Computed values

Compound	Space group	System	Method	Result
tetragonal Mg2Rh3W	P4/mmm	Rh-site Au (next to 8 Mg and 4 Rh), 1 out of 12	r²SCAN	electronic DOS in a window of about ±0.4 eV centered on the Fermi energy 0.538 states/eV per atom
monoclinic AlMg6Zn	C2/m	-	SG4	electronic DOS in a window of about ±0.4 eV centered on the Fermi energy 0.379 states/eV per atom
CuNiO2	P63/mmc	Mn substituting for Ni, 1 in 8	PBEsol	electronic DOS in a window of about ±0.4 eV centered on the Fermi energy 0.464 states/eV per atom; degree of spin polarisation around EF 59.58 %; net spin magnetization integrated over the cell 10.95 μ_B; largest local magnetic moment (spin contribution) 2.797 μ_B
Y4As3Te	P63/mmc	I substituting for Te, 1 in 6	r²SCAN+SOC	electronic DOS in a window of about ±0.4 eV centered on the Fermi energy 0.286 states/eV per atom
tetragonal CoZr2	I4/mcm	-	WC	electronic DOS in a window of about ±0.4 eV centered on the Fermi energy 1.134 states/eV per atom
Co5NiAg2	Cm	In substituting for Ag (next to 2 Ag and 11 Co), 1 in 6	PBEsol	electronic DOS in a window of about ±0.4 eV centered on the Fermi energy 1.071 states/eV per atom; degree of spin polarisation around EF -65.38 %; net spin magnetization integrated over the cell 25.9 μ_B; largest local magnetic moment (spin contribution) 1.700 μ_B
trigonal CN4NbW4	P3m1	-	PBEsol	electronic DOS in a window of about ±0.4 eV centered on the Fermi energy 0.376 states/eV per atom; VRH shear modulus G 195.7 GPa; VRH Young's modulus 502.4 GPa; c11 673.0 GPa; c12 199.2 GPa; c13 248.7 GPa
Cr3As	Pm-3n	-	LDA	electronic DOS in a window of about ±0.4 eV centered on the Fermi energy 0.890 states/eV per atom
tetragonal PdRu3Sc4	P4/mmm	Pd-site Cu, 1 out of 4	HISS	electronic DOS in a window of about ±0.4 eV centered on the Fermi energy 0.377 states/eV per atom
tetragonal Co8Ni	I4/mmm	neutral C interstitial, periodic cell with 27 atoms	r²SCAN	electronic DOS in a window of about ±0.4 eV centered on the Fermi energy 0.890 states/eV per atom; degree of spin polarisation around EF -68.91 %; net spin magnetization integrated over the cell 43.95 μ_B; largest local magnetic moment (spin contribution) 1.972 μ_B
orthorhombic Co4Hf3Si4	Immm	neutral missing Co atom, periodic cell with 33 atoms	PBEsol	electronic DOS in a window of about ±0.4 eV centered on the Fermi energy 0.634 states/eV per atom
orthorhombic Nb2S8TaW	Imm2	neutral missing S atom (site 3 of 4), periodic cell with 24 atoms	HSE06+D3(BJ)	electronic DOS in a window of about ±0.4 eV centered on the Fermi energy 0.298 states/eV per atom